DFT results

Calculations on a neutral vacant gold site (Va_Au) (11-fold site) in AlAu₅Mg (P4/mmm) (28-atom cell) with OFR2 yield a DOS within ~0.4 eV of EF of 0.302 states/eV per atom.

With HISS, we obtain for a neutral nitrogen interstitial defect (Nᵢ) in Bi₃Pd₂Ba (R3̄m) (24-atom cell) a DOS within ~0.4 eV of EF of 0.308 states/eV per atom.